[DFT (r2SCAN)] BaZnGa6 in P4/mmm: superconducting energy gap = 0.091 meV, London penetration depth λ_L = 45 nm, ξ = 1500 nm, electronic specific heat coefficient γ including electron-phonon enhancement = 6.7 mJ/(K² mol of formula units), DOS at E_F summed over both spin channels = 0.24 per eV per atom, plasma energy ħω_p = 5.3 eV
[PBEsol with spin–orbit coupling] hexagonal TlMg2 in P-62m: superconducting energy gap = 0.11 meV, London penetration depth λ_L = 46 nm, ξ = 1000 nm, electronic specific heat coefficient γ including electron-phonon enhancement = 4.0 mJ/(K² mol of formula units), DOS at E_F summed over both spin channels = 0.37 per eV per atom, plasma energy ħω_p = 5.3 eV
[DFT (r2SCAN)] tetragonal Al3Y5C4 in P4/mbm: superconducting energy gap = 0.14 meV, relative width of the superconducting gap distribution = 62 %, London penetration depth λ_L = 100 nm, ξ = 320 nm, electronic specific heat coefficient γ including electron-phonon enhancement = 15 mJ/(K² mol of formula units), DOS at E_F summed over both spin channels = 0.36 per eV per atom
[DFT (r2SCAN)] orthorhombic Sn2Al2Sr3 in Immm: superconducting energy gap = 0.018 meV, London penetration depth λ_L = 100 nm, ξ = 3900 nm, electronic specific heat coefficient γ including electron-phonon enhancement = 6.7 mJ/(K² mol of formula units), DOS at E_F summed over both spin channels = 0.30 per eV per atom, plasma energy ħω_p = 2.3 eV